Calculated properties

When the Y_{Zr}–Ge_{Zr} pair in baddeleyite (ZrO2) (charge 0, spin 1/2, about C1 symmetry, nucleus: Zr with 7 O at 2.07 to 2.21 Å, 2.18 Å from the atom with the most spin) is calculated with HSE06 (remark: a lower, rearranged state exists; the isotropic part lacks core polarization), the anisotropic component (A∥ − A_iso)/2 of the ⁹¹Zr hyperfine tensor is 0.32 MHz.
We ran PBEsol on HSE06 geometries on the point defect S_{O} in HfZrO4 (Pc) (polar orthorhombic phase, Hf and Zr in alternate (001) planes, charge -1, spin 1/2, on the O site with 1 Hf and 2 Zr at a mean 2.11 Å, about C1 symmetry, nucleus: Zr with 7 O at 2.01 to 2.34 Å, 3.83 Å from the atom with the most spin) (remark: hardly checked against measurements for such a metal; the orbital term is left out, and may be large; the isotropic part lacks core polarization) and found that its anisotropic component (A∥ − A_iso)/2 of the ⁹¹Zr hyperfine tensor is 1.20 MHz.